GeO₄Zn₃ (R3m), under biaxial strain of +0.5% in the (0001) plane by rev-vdW-DF2 -> theoretical band gap 0.2 eV